Calculated properties

When the gas-phase protolysis NbCl5 + HBr → NbBrCl4 + HCl is calculated with ωB97X-D3(BJ), the first reactant's reacting Nb–Cl bond length is 2.30 Å, the Nb–Cl Mayer bond order in the first reactant (reacting bond) is 1.13, the Hirshfeld partial charge on the Nb atom of the first reactant is 0.74 e, the internuclear distance of the reacting H–Br bond in the second reactant is 1.42 Å and the BO_Mayer(H–Br) of the reacting bond in reactant 2 is 0.99.